(100) HfTaAu surface (space group P4/nmm), film thickness 6.9 Å by mBEEF (remark: doubtful: it includes the strain energy of another functional's geometry) → γ_surf 2.20 J/m²
(010) ScMoB2 surface (space group Amm2), film thickness 8.1 Å by GGA-PBEsol → γ_surf 3.36 J/m²
(10-10) AlNbC2 surface (space group R-3m), film thickness 9.0 Å by r2SCAN+SOC → γ_surf 3.14 J/m²
(100) Fe5Ga surface (space group Cmmm), film thickness 5.9 Å by HSE12 (remark: doubtful: it includes the strain energy of another functional's geometry) → γ_surf 1.94 J/m²